[r²SCAN] orthorhombic SrMgAgAl2 (space group Imm2, #44): interband ε2 (3 eV) = 11, interband ε2 (5 eV) = 3.4
[r²SCAN] orthorhombic CaCu3O4 (space group Cmmm, #65): gap slope with pressure = 3.9 meV/GPa, calculated gap slope with log volume = -0.32 eV, calculated least direct gap slope with log volume = -0.15 eV, log moment slope with log volume = 0.15, hydrostatic bulk modulus = 81.2 GPa